Calculated properties

ScPd6Te in P4/mmm, #123 by r²SCAN => bulk modulus B 151 GPa
Cu2Al2SiGeSe8 in C2, #5 by SevenNet-0+D3(BJ) (machine-learned potential) => bulk modulus B 44 GPa
Y4PdAu2Zn in R-3m, #166 by r²SCAN => bulk modulus B 87 GPa
Mg2LuSbO6 in C2/m by MACE-MPA-0 (machine-learned potential) => bulk modulus B 158 GPa
C9H10As2 in P21, #4 by rVV10 => bulk modulus B 10 GPa
SbInF6 in R-3 by LDA (remark: doubtful: it relaxed to a cell whose proportions differ from the given one's by over 8%) => bulk modulus B 63 GPa
Ba2AuN in Cmcm, #63 by MACE-MPA-0 (machine-learned potential) => bulk modulus B 36 GPa
PbCd3S4 in Pm, #6 by PET-OMat-S+D3(BJ) (machine-learned potential) => bulk modulus B 36 GPa
La3AgO6 in P2/m, #10, on the lattice of La3CuO6 by SevenNet-0+D3(BJ) (machine-learned potential) => bulk modulus B 116 GPa
IrCo2Ni in I4/mmm, #139 by PET-OMat-S (machine-learned potential) => bulk modulus B 123 GPa
Fe3CoPdCu in P3m1, #156 by PET-OMat-S (machine-learned potential) => bulk modulus B 164 GPa
Hf3Nb2C3N2 in I4/mmm, #139 by r²SCAN => bulk modulus B 276 GPa